At the r2SCAN+rVV10 level, BiZr2O2 [P-3m1] shows a G of 63 GPa and an E of 164 GPa.
According to r2SCAN, ScPt2 [I4_1/amd] has a G of 83 GPa and an E of 217 GPa.
At the r2SCAN+rVV10 level, a (001) slab of calcium hexafluoroarsenate (Ca(AsF6)2) [P-4m2] shows an EA (semi-local DFT) of 4.38 eV and an IE (semilocal DFT) of 10.95 eV.
According to r2SCAN+rVV10, Ag2HgSiTe4 [I-42m] has a relative area of the {001} form in the equilibrium morphology of 13.5 %.